Calculated properties

PBEsol gives FePt2Mn (space group Cmmm) an aggregate compressional wave velocity V_P of 4.518 km s⁻¹, a S-wave velocity of the polycrystalline material of 2.449 km s⁻¹ and a θ_D from the mean sound velocity of 341.0 K.
PET-OMat-S+D3(BJ) (machine-learned potential) predicts that Al5GaN2P3As (space group Cm) has an aggregate compressional wave velocity V_P of 7.191 km s⁻¹, a S-wave velocity of the polycrystalline material of 4.006 km s⁻¹ and a θ_D from the mean sound velocity of 518.4 K.
PET-OMat-S (machine-learned potential) gives RhNi3 (space group Pm-3m) an aggregate compressional wave velocity V_P of 5.687 km s⁻¹, a S-wave velocity of the polycrystalline material of 3.034 km s⁻¹ and a θ_D from the mean sound velocity of 444.0 K.
r2SCAN gives Co2Cu2Al (space group I4/mmm) (remark: doubtful: it relaxed to a cell whose proportions differ from the given one's by over 8%) an aggregate compressional wave velocity V_P of 5.524 km s⁻¹, a S-wave velocity of the polycrystalline material of 2.720 km s⁻¹ and a θ_D from the mean sound velocity of 400.2 K.
AM05 gives K2LiAlH6 (space group Fm-3m) an aggregate compressional wave velocity V_P of 6.194 km s⁻¹, a S-wave velocity of the polycrystalline material of 3.938 km s⁻¹ and a θ_D from the mean sound velocity of 567.0 K.
HSE06 predicts that fluorite-type RaF2 has an aggregate compressional wave velocity V_P of 3.514 km s⁻¹, a S-wave velocity of the polycrystalline material of 1.837 km s⁻¹ and a θ_D from the mean sound velocity of 218.8 K.
EAM (force field) gives inverse Heusler Fe2CoAl an aggregate compressional wave velocity V_P of 6.045 km s⁻¹, a S-wave velocity of the polycrystalline material of 3.258 km s⁻¹ and a θ_D from the mean sound velocity of 468.9 K.
PBEsol gives Ba6Zn2HgIn3 (space group Immm) an aggregate compressional wave velocity V_P of 2.830 km s⁻¹, a S-wave velocity of the polycrystalline material of 1.652 km s⁻¹ and a θ_D from the mean sound velocity of 167.3 K.
PBEsol gives RhCo5Ni2 (space group Pmmn) an aggregate compressional wave velocity V_P of 6.326 km s⁻¹, a S-wave velocity of the polycrystalline material of 3.395 km s⁻¹ and a θ_D from the mean sound velocity of 509.3 K.
PBEsol predicts that InAl4As3Sb2 (space group Cm) has an aggregate compressional wave velocity V_P of 4.854 km s⁻¹, a S-wave velocity of the polycrystalline material of 2.704 km s⁻¹ and a θ_D from the mean sound velocity of 302.0 K.
SevenNet-l3i5 (machine-learned potential) predicts that MgRuNiAl (space group F-43m) has an aggregate compressional wave velocity V_P of 5.634 km s⁻¹, a S-wave velocity of the polycrystalline material of 2.568 km s⁻¹ and a θ_D from the mean sound velocity of 361.4 K.
PBEsol predicts that NaAgTa2N4 (space group I-4) has an aggregate compressional wave velocity V_P of 4.342 km s⁻¹, a S-wave velocity of the polycrystalline material of 2.139 km s⁻¹ and a θ_D from the mean sound velocity of 291.1 K.